Calculated properties

## hydroxylated α-cristobalite SiO2(101) (single silanols, 4.9 OH/nm²), C atom (in C6H18HfN3; bonded to 3 H and N; one of 6 alike) of the adsorbed product of the step O-H* + HfCp(NMe2)3 → O-Hf(NMe2)3* + CpH, θ = 0.61 nm⁻²
r2SCAN+rVV10 results
remark: the product may have lower forms
shortest C–H bond length: 1.09 Å
longest C-H bond distance: 1.10 Å
r(C-N): 1.47 Å
vertical offset Δz from the highest non-H atom of the pre-adsorption surface: 2.9 Å